Simulation summary

Compound; Space group; Method; Remark; Result
GeSiTe2Ti2; P-4m2; vdW-DF3-opt2; doubtful: it relaxed to a cell whose proportions differ from the given one's by over 8%; "DOS near EF (about ±0.4 eV) 0.351 states/eV per atom; mixing energy relative to TiGeTe and TiSiTe in the P4/nmm structure 5.326 meV/atom"
Ge7Pb2Si3; P3m1; vdW-DF3-opt2; -; average volume per atom 25.1 A^3/atom